First-principles data

| crystal | space group | theory | total magnetic moment per atom [μB/atom] |
|---|---|---|---|
| HfZrVTe<sub>6</sub> | Cm | r²SCAN+rVV10 | 0.20 |